surface step SiF(ads) → F(ads) + Si(ads) on Mo₃Si(110) with Si termination by harmonic transition-state theory on RPBE//rev-vdW-DF2 -> base-10 logarithm of the forward reaction rate constant in s⁻¹ at 200 °C 6.4, base-10 logarithm of the forward reaction rate constant in s⁻¹ at 300 °C 7.5, base-10 logarithm of the forward reaction rate constant in s⁻¹ at 400 °C 8.3, log10 of the reverse rate constant in s⁻¹ at 300 °C, per site at unit coverages 7.0
reaction CCC* → C2* + C* on Si-terminated TiSi(210) (axes b < c < a) by harmonic transition-state theory on optB88-vdW//rev-vdW-DF2 (remark: the same calculation in rev-vdW-DF2 missed its lab check on barriers; the surface itself rearranges) -> base-10 logarithm of the forward reaction rate constant in s⁻¹ at 200 °C -8.1, base-10 logarithm of the forward reaction rate constant in s⁻¹ at 300 °C -4.4, base-10 logarithm of the forward reaction rate constant in s⁻¹ at 400 °C -1.8, log10 of the reverse rate constant in s⁻¹ at 300 °C, per site at unit coverages 1.9
the reaction Ti(CH3)Cl3* + H* → TiCl3* + CH4* on N/Ti-terminated TiN(100) by harmonic transition-state theory on rev-vdW-DF2 (remark: this method missed its lab check on barriers) -> 200 °C forward rate constant per site at unit coverages, log10(k/s⁻¹) 8.0, 300 °C forward rate constant per site at unit coverages, log10(k/s⁻¹) 8.9, 400 °C forward rate constant per site at unit coverages, log10(k/s⁻¹) 9.5, log10 of the reverse rate constant in s⁻¹ at 300 °C, per site at unit coverages 6.8
reaction Rh(CH₂CHCH₂)(CO)₂* + O* → Rh(CO)₂* + CH₂CHCH₂O* on the Rh(111) surface by harmonic transition-state theory on rev-vdW-DF2 (remark: this method missed its lab check on barriers; the saddle is only one stage's, and another may be higher; DFT didn't follow the whole path) -> 200 °C forward rate constant per site at unit coverages, log10(k/s⁻¹) -4.1, 300 °C forward rate constant per site at unit coverages, log10(k/s⁻¹) -1.1, 400 °C forward rate constant per site at unit coverages, log10(k/s⁻¹) 1.1, log10 of the reverse rate constant in s⁻¹ at 300 °C, per site at unit coverages 4.6
reaction Ir(MeCp)(chd)* → Ir(cyclo[C(CH2)CHCHCHCH])(chd)* + H* on Ir(111) precovered with 3.7 NH per nm², 1.61 nm² cell, chd: 1,3-cyclohexadiene by harmonic transition-state theory on r2SCAN+rVV10//rev-vdW-DF2 (remark: the same calculation in rev-vdW-DF2 missed its lab check on clean surfaces' barriers; the search may have missed a lower arrangement of the layer; may be too fast, as any rise to the separated fragments isn't counted) -> base-10 logarithm of the forward reaction rate constant in s⁻¹ at 200 °C 3.0, base-10 logarithm of the forward reaction rate constant in s⁻¹ at 300 °C 4.7, base-10 logarithm of the forward reaction rate constant in s⁻¹ at 400 °C 5.9
elementary step *NH₃ → *NH₂ + *H on the Ni/Si-terminated (010) facet of NiSi in the cell setting with b < a < c by harmonic transition-state theory on RPBE//rev-vdW-DF2 -> base-10 logarithm of the forward reaction rate constant in s⁻¹ at 200 °C 7.6, base-10 logarithm of the forward reaction rate constant in s⁻¹ at 300 °C 8.5, base-10 logarithm of the forward reaction rate constant in s⁻¹ at 400 °C 9.1, log10 of the reverse rate constant in s⁻¹ at 300 °C, per site at unit coverages 6.1, reactive sticking coefficient at 300 °C (log10) -3.0
the reaction CHC* → C2* + H* on Si-terminated NiSi2(111) by harmonic transition-state theory on RPBE//rev-vdW-DF2 -> base-10 logarithm of the forward reaction rate constant in s⁻¹ at 200 °C -0.1, base-10 logarithm of the forward reaction rate constant in s⁻¹ at 300 °C 2.2, base-10 logarithm of the forward reaction rate constant in s⁻¹ at 400 °C 3.9, log10 of the reverse rate constant in s⁻¹ at 300 °C, per site at unit coverages 6.1
the reaction BO* → B* + O* on Ni-terminated δ-Ni2Si(100) (axes b < a < c) by harmonic transition-state theory on optB88-vdW//rev-vdW-DF2 (remark: the same calculation in rev-vdW-DF2 missed its lab check on barriers) -> base-10 logarithm of the forward reaction rate constant in s⁻¹ at 200 °C -10.1, base-10 logarithm of the forward reaction rate constant in s⁻¹ at 300 °C -6.2, base-10 logarithm of the forward reaction rate constant in s⁻¹ at 400 °C -3.4, log10 of the reverse rate constant in s⁻¹ at 300 °C, per site at unit coverages 6.7
dissociation of adsorbed CH into C* and H* on Ni(111) by harmonic transition-state theory on optB88-vdW//rev-vdW-DF2 (remark: the same calculation in rev-vdW-DF2 missed its lab check on barriers) -> base-10 logarithm of the forward reaction rate constant in s⁻¹ at 200 °C 0.1, base-10 logarithm of the forward reaction rate constant in s⁻¹ at 300 °C 2.5, base-10 logarithm of the forward reaction rate constant in s⁻¹ at 400 °C 4.1, log10 of the reverse rate constant in s⁻¹ at 300 °C, per site at unit coverages 6.1
the reaction Ti(C2H5)F3* → TiF3* + C2H5* on Al-terminated γ-TiAl(110) by harmonic transition-state theory on r2SCAN+rVV10//rev-vdW-DF2 (remark: the same calculation in rev-vdW-DF2 missed its lab check on barriers; the slab's lower magnetic state isn't used) -> base-10 logarithm of the forward reaction rate constant in s⁻¹ at 200 °C 1.9, base-10 logarithm of the forward reaction rate constant in s⁻¹ at 300 °C 4.0, base-10 logarithm of the forward reaction rate constant in s⁻¹ at 400 °C 5.5
the reaction Al(CH3)2I* → Al(CH3)I* + CH3* on Mo(321) by harmonic transition-state theory on optB88-vdW//rev-vdW-DF2 (remark: the same calculation in rev-vdW-DF2 missed its lab check on barriers; the saddle is mainly another motion than the bond's breaking; a reactant or product has no intact minimum; further bonds break past the saddle) -> base-10 logarithm of the forward reaction rate constant in s⁻¹ at 200 °C 12.7, base-10 logarithm of the forward reaction rate constant in s⁻¹ at 300 °C 12.7, base-10 logarithm of the forward reaction rate constant in s⁻¹ at 400 °C 12.8, reactive sticking coefficient at 300 °C (log10) 0.0
elementary step cyclo-CH(O)CHCHCHCH* → (Cp)* + O* over Co(0001) by harmonic transition-state theory on r2SCAN+rVV10//rev-vdW-DF2 (remark: the same calculation in rev-vdW-DF2 missed its lab check on barriers) -> base-10 logarithm of the forward reaction rate constant in s⁻¹ at 200 °C 5.1, base-10 logarithm of the forward reaction rate constant in s⁻¹ at 300 °C 6.5, base-10 logarithm of the forward reaction rate constant in s⁻¹ at 400 °C 7.6, log10 of the reverse rate constant in s⁻¹ at 300 °C, per site at unit coverages -0.8
the reaction SiHN(C(CH3)(NCH3))(CH3)* → Me-amd* + SiH* on Si-terminated CoSi2(111), Me-amd: N,N'-dimethylacetamidinate by harmonic transition-state theory on r2SCAN+rVV10//rev-vdW-DF2 (remark: the same calculation in rev-vdW-DF2 missed its lab check on barriers) -> base-10 logarithm of the forward reaction rate constant in s⁻¹ at 200 °C 1.6, base-10 logarithm of the forward reaction rate constant in s⁻¹ at 300 °C 3.6, base-10 logarithm of the forward reaction rate constant in s⁻¹ at 400 °C 5.0, log10 of the reverse rate constant in s⁻¹ at 300 °C, per site at unit coverages 1.4
CH₃CH(CH₃)NC(CH₃)N* dissociation to CH₃CH(CH₂)NC(CH₃)N* + H* on the CoAl(110) surface exposing both Al and Co by harmonic transition-state theory on r2SCAN+rVV10//rev-vdW-DF2 (remark: the same calculation in rev-vdW-DF2 missed its lab check on barriers; the energy of spin polarization is rev-vdW-DF2's; the slab's lower magnetic state isn't used) -> base-10 logarithm of the forward reaction rate constant in s⁻¹ at 200 °C 10.0, base-10 logarithm of the forward reaction rate constant in s⁻¹ at 300 °C 10.3, base-10 logarithm of the forward reaction rate constant in s⁻¹ at 400 °C 10.5, log10 of the reverse rate constant in s⁻¹ at 300 °C, per site at unit coverages 2.4
loss of one I atom from adsorbed SiI₃CH₃ to the Cu(111) surface, leaving SiI₂CH₃* and I* by harmonic transition-state theory on optB88-vdW//rev-vdW-DF2 (remark: the same calculation in rev-vdW-DF2 missed its lab check on barriers) -> base-10 logarithm of the forward reaction rate constant in s⁻¹ at 200 °C 12.5, base-10 logarithm of the forward reaction rate constant in s⁻¹ at 300 °C 12.6, base-10 logarithm of the forward reaction rate constant in s⁻¹ at 400 °C 12.7, log10 of the reverse rate constant in s⁻¹ at 300 °C, per site at unit coverages 7.3, reactive sticking coefficient at 300 °C (log10) 0.0
SiI₂CH₃(ads) → CH₃(ads) + SiI₂(ads) on Si-terminated t-MoSi₂(112) by harmonic transition-state theory on optB88-vdW//rev-vdW-DF2 (remark: the same calculation in rev-vdW-DF2 missed its lab check on barriers; only an estimate, as no saddle converged) -> base-10 logarithm of the forward reaction rate constant in s⁻¹ at 200 °C 0.8, base-10 logarithm of the forward reaction rate constant in s⁻¹ at 300 °C 2.9, base-10 logarithm of the forward reaction rate constant in s⁻¹ at 400 °C 4.4
CH₃C(C)CC(CH)CH₃* fragmentation step giving CH₃C(C)CCCH₃* + CH* on an Ru(101̄1) slab by harmonic transition-state theory on rev-vdW-DF2 (remark: this method missed its lab check on barriers) -> base-10 logarithm of the forward reaction rate constant in s⁻¹ at 200 °C 7.0, base-10 logarithm of the forward reaction rate constant in s⁻¹ at 300 °C 8.1, base-10 logarithm of the forward reaction rate constant in s⁻¹ at 400 °C 8.8, log10 of the reverse rate constant in s⁻¹ at 300 °C, per site at unit coverages -0.1
the reaction Ti(CH3)2(Cp)* → Ti(CH3)2* + (Cp)* on Si-terminated C54-TiSi2(111) by harmonic transition-state theory on r2SCAN+rVV10//rev-vdW-DF2 (remark: the same calculation in rev-vdW-DF2 missed its lab check on barriers; the path may rise further; only an estimate, as no saddle converged) -> base-10 logarithm of the forward reaction rate constant in s⁻¹ at 200 °C -0.2, base-10 logarithm of the forward reaction rate constant in s⁻¹ at 300 °C 2.0, base-10 logarithm of the forward reaction rate constant in s⁻¹ at 400 °C 3.6
elementary step AlH₃(N(CH₃)₃)* → AlH₂(N(CH₃)₃)* + H* over the Al/Ir-terminated IrAl(110) slab by harmonic transition-state theory on optB88-vdW//rev-vdW-DF2 (remark: the same calculation in rev-vdW-DF2 missed its lab check on barriers; it probably has a faster way to split) -> base-10 logarithm of the forward reaction rate constant in s⁻¹ at 200 °C 11.7, base-10 logarithm of the forward reaction rate constant in s⁻¹ at 300 °C 11.9, base-10 logarithm of the forward reaction rate constant in s⁻¹ at 400 °C 12.1, reactive sticking coefficient at 300 °C (log10) 0.0
Mo(OH)N* dissociation to MoN* + OH* on β-Mo₂N(001) (Mo/N termination) by harmonic transition-state theory on rev-vdW-DF2 (remark: this method missed its lab check on barriers) -> base-10 logarithm of the forward reaction rate constant in s⁻¹ at 200 °C -1.2, base-10 logarithm of the forward reaction rate constant in s⁻¹ at 300 °C 1.2, base-10 logarithm of the forward reaction rate constant in s⁻¹ at 400 °C 2.9, log10 of the reverse rate constant in s⁻¹ at 300 °C, per site at unit coverages 9.7
reaction AlH(N(CH3)2)2* → Al(N(CH3)2)2* + H* on Al/Rh-terminated RhAl(110) by harmonic transition-state theory on r2SCAN+rVV10//rev-vdW-DF2 (remark: the same calculation in rev-vdW-DF2 missed its lab check on barriers) -> base-10 logarithm of the forward reaction rate constant in s⁻¹ at 200 °C 12.4, base-10 logarithm of the forward reaction rate constant in s⁻¹ at 300 °C 12.7, base-10 logarithm of the forward reaction rate constant in s⁻¹ at 400 °C 12.9, log10 of the reverse rate constant in s⁻¹ at 300 °C, per site at unit coverages 13.1, reactive sticking coefficient at 300 °C (log10) 0.0
reaction Al(N(CH3)2)(hfac)* → Al(hfac)* + N(CH3)2* on Al-terminated θ-CuAl2(001), hfac: hexafluoroacetylacetonate by harmonic transition-state theory on RPBE//rev-vdW-DF2 (remark: the barrier may be far too high, as the path may not begin at the reactant's lowest pose) -> base-10 logarithm of the forward reaction rate constant in s⁻¹ at 200 °C -1.7, base-10 logarithm of the forward reaction rate constant in s⁻¹ at 300 °C 0.9, base-10 logarithm of the forward reaction rate constant in s⁻¹ at 400 °C 2.8, log10 of the reverse rate constant in s⁻¹ at 300 °C, per site at unit coverages 10.2
Al(CH₃)₂ + TaCl₅ → Al(CH₃)₂Cl + TaCl₄ reaction with all species adsorbed on Al-terminated Al₃Ta(110) by harmonic transition-state theory on rev-vdW-DF2 (remark: this method missed its lab check on barriers) -> 200 °C forward rate constant per site at unit coverages, log10(k/s⁻¹) 12.1, 300 °C forward rate constant per site at unit coverages, log10(k/s⁻¹) 12.1, 400 °C forward rate constant per site at unit coverages, log10(k/s⁻¹) 12.1
elementary step *SiIN(C(CH₃)(NCH₃))(CH₃) → *SiN(C(CH₃)(NCH₃))(CH₃) + *I over IrSi(011) (Si-terminated, cell with b < a < c) by harmonic transition-state theory on rev-vdW-DF2 (remark: this method missed its lab check on barriers) -> base-10 logarithm of the forward reaction rate constant in s⁻¹ at 200 °C 8.7, base-10 logarithm of the forward reaction rate constant in s⁻¹ at 300 °C 9.5, base-10 logarithm of the forward reaction rate constant in s⁻¹ at 400 °C 10.0, log10 of the reverse rate constant in s⁻¹ at 300 °C, per site at unit coverages 8.5
reaction Ru(acac)2(CO)2* → Ru(CH3C(O)CC(CH3)O)(acac)(CO)2* + H* on Al-terminated RuAl(100), acac: acetylacetonate by harmonic transition-state theory on optB88-vdW//rev-vdW-DF2 (remark: the same calculation in rev-vdW-DF2 missed its lab check on barriers) -> base-10 logarithm of the forward reaction rate constant in s⁻¹ at 200 °C 5.4, base-10 logarithm of the forward reaction rate constant in s⁻¹ at 300 °C 6.8, base-10 logarithm of the forward reaction rate constant in s⁻¹ at 400 °C 7.8, reactive sticking coefficient at 300 °C (log10) 0.0
TaCl₅ + SiI₃ → TaCl₄ + SiClI₃ reaction with all species adsorbed on Si-terminated TaSi₂(101̄2) by harmonic transition-state theory on r2SCAN+rVV10//rev-vdW-DF2 (remark: the same calculation in rev-vdW-DF2 missed its lab check on barriers; further bonds break past the saddle) -> 200 °C forward rate constant per site at unit coverages, log10(k/s⁻¹) 1.4, 300 °C forward rate constant per site at unit coverages, log10(k/s⁻¹) 3.3, 400 °C forward rate constant per site at unit coverages, log10(k/s⁻¹) 4.7, log10 of the reverse rate constant in s⁻¹ at 300 °C, per site at unit coverages 10.7
H atom transfer from adsorbed CH₃NH to the Si-terminated NbSi₂(101̄2) surface, leaving CH₂NH* by harmonic transition-state theory on r2SCAN+rVV10//rev-vdW-DF2 (remark: the same calculation in rev-vdW-DF2 missed its lab check on barriers) -> base-10 logarithm of the forward reaction rate constant in s⁻¹ at 200 °C 0.4, base-10 logarithm of the forward reaction rate constant in s⁻¹ at 300 °C 2.6, base-10 logarithm of the forward reaction rate constant in s⁻¹ at 400 °C 4.1, log10 of the reverse rate constant in s⁻¹ at 300 °C, per site at unit coverages 6.1
SiFN(CH₃)₂* → N(CH₃)₂* + SiF* on Ru/Si-terminated RuSi(110) with the CsCl structure by harmonic transition-state theory on RPBE//rev-vdW-DF2 -> base-10 logarithm of the forward reaction rate constant in s⁻¹ at 200 °C 2.8, base-10 logarithm of the forward reaction rate constant in s⁻¹ at 300 °C 4.6, base-10 logarithm of the forward reaction rate constant in s⁻¹ at 400 °C 5.9, log10 of the reverse rate constant in s⁻¹ at 300 °C, per site at unit coverages 12.1
H atom transfer from adsorbed AlHI₂ to the Al-terminated Al₃Ti(110) surface, leaving AlI₂* by harmonic transition-state theory on rev-vdW-DF2 (remark: this method missed its lab check on barriers) -> base-10 logarithm of the forward reaction rate constant in s⁻¹ at 200 °C 9.6, base-10 logarithm of the forward reaction rate constant in s⁻¹ at 300 °C 10.3, base-10 logarithm of the forward reaction rate constant in s⁻¹ at 400 °C 10.8, log10 of the reverse rate constant in s⁻¹ at 300 °C, per site at unit coverages 10.1, reactive sticking coefficient at 300 °C (log10) 0.0
reaction Rh(CH3NC(CH2)NCH3)* → Rh* + CH3NC(CH2)NCH3* on Si-terminated MnP-type RhSi(011) (axes b < a < c) by harmonic transition-state theory on RPBE//rev-vdW-DF2 (remark: no saddle was found on the path) -> base-10 logarithm of the forward reaction rate constant in s⁻¹ at 200 °C 6.2, base-10 logarithm of the forward reaction rate constant in s⁻¹ at 300 °C 7.7, base-10 logarithm of the forward reaction rate constant in s⁻¹ at 400 °C 8.7, log10 of the reverse rate constant in s⁻¹ at 300 °C, per site at unit coverages 13.1
W(CH₃)₂(CH)* fragmentation step giving W(CH₃)₂* + CH* on an W(110) slab by harmonic transition-state theory on optB88-vdW//rev-vdW-DF2 (remark: the same calculation in rev-vdW-DF2 missed its lab check on barriers; the saddle has no imaginary mode on a rigid slab; the barrier may be too low, as DFT didn't follow the whole path) -> base-10 logarithm of the forward reaction rate constant in s⁻¹ at 200 °C 7.9, base-10 logarithm of the forward reaction rate constant in s⁻¹ at 300 °C 8.7, base-10 logarithm of the forward reaction rate constant in s⁻¹ at 400 °C 9.2, log10 of the reverse rate constant in s⁻¹ at 300 °C, per site at unit coverages 5.8
CH₂C(C)CH* → CH₂CC* + CH* on the N-terminated ε-TaN(101̄1) surface by harmonic transition-state theory on rev-vdW-DF2 (remark: this method missed its lab check on barriers) -> base-10 logarithm of the forward reaction rate constant in s⁻¹ at 200 °C -1.8, base-10 logarithm of the forward reaction rate constant in s⁻¹ at 300 °C 0.9, base-10 logarithm of the forward reaction rate constant in s⁻¹ at 400 °C 2.8, log10 of the reverse rate constant in s⁻¹ at 300 °C, per site at unit coverages -12.4